{"formula": "ordered Hf0.5Zr0.5O2", "sg": "No. 14", "xc": "PET-OMAD-S (machine-learned potential)", "relative energy vs. the Pban polymorph [meV/atom]": 31.16}